DFT results

With r²SCAN+rVV10, we obtain for CuTaWO<sub>7</sub> (P1) a total magnetic moment per atom of 0.03 Bohr magnetons per atom. Calculations on Sr<sub>2</sub>CuNiCoFeN<sub>4</sub> (P2<sub>1</sub>/m) with r2SCAN meta-GGA yield a total magnetic moment per atom of 0.00 Bohr magnetons per atom. Calculations on TbTiVN<sub>4</sub> (P2<sub>1</sub>/c) with r2SCAN meta-GGA (remark: 4f moments left out) yield a total magnetic moment per atom of 0.00 Bohr magnetons per atom. With r2SCAN meta-GGA, we obtain for Ag<sub>2</sub>Ir<sub>2</sub>O<sub>5</sub> (Cmc2<sub>1</sub>) a total magnetic moment per atom of 0.08 Bohr magnetons per atom. Calculations on Cr3Mn3In2 (P4mm) with r2SCAN meta-GGA (remark: the magnetic order is undecided) yield a total magnetic moment per atom of 0.06 Bohr magnetons per atom. Calculations on Y<sub>2</sub>Fe<sub>5</sub>Co<sub>12</sub> (R-3m) with r2SCAN meta-GGA yield a total magnetic moment per atom of 1.74 Bohr magnetons per atom. With r2SCAN meta-GGA, we obtain for MnZr<sub>3</sub>N<sub>5</sub> (P4/m) a total magnetic moment per atom of 0.00 Bohr magnetons per atom. With r2SCAN meta-GGA, we obtain for Cu<sub>10</sub>In<sub>4</sub>Ga<sub>5</sub>AlS<sub>20</sub> (I-4) a total magnetic moment per atom of 0.00 Bohr magnetons per atom. Calculations on La2Zn2BN3 (Pc) with r2SCAN meta-GGA yield a total magnetic moment per atom of 0.00 Bohr magnetons per atom. With r2SCAN meta-GGA, we obtain for Ta3SiBi2 (Cm) a total magnetic moment per atom of 0.00 Bohr magnetons per atom. With r²SCAN+rVV10, we obtain for ordered In<sub>0.5</sub>Al<sub>0.5</sub>Bi (P3) a total magnetic moment per atom of 0.00 Bohr magnetons per atom. Calculations on InGeTe3 (P-31m) with r²SCAN+rVV10 yield a total magnetic moment per atom of 0.00 Bohr magnetons per atom.